Computed values

With AMSET without the carriers' screening of phonons (r²SCAN's bands fitted to HSE06's, with spin-orbit coupling), we obtain for Al2Ga2Au3CuTe8 (space group P-4) (temperature: 900, bands: hse06, carriers: holes, doping: 19) a S (AMSET, p = 10¹⁹ cm⁻³, T = 900 K) of 399 μV K⁻¹, an AMSET-calculated p-type power factor maximized over carrier concentration at 900 K of 18.3 μW/(cm K²), a (S²σ)_max for hole doping along the highest-PF axis (AMSET, T = 900 K) of 20.6 μW/(cm K²), a thermoelectric power factor (PF) anisotropy ratio, best/worst axis, with hole doping optimized for the best axis (AMSET, T = 900 K) of 1.5 and a peak p-type ZT at 900 K with an assumed lattice thermal conductivity of 1.02.